First-principles data

formula; symmetry; theory; formation energy referenced to the R3m phases of GeSb₂Te₄ and GeBi₂Te₄ [meV per atom]
Ge₂BiSb₃Te₈; Cm; rev-vdW-DF2; 1.219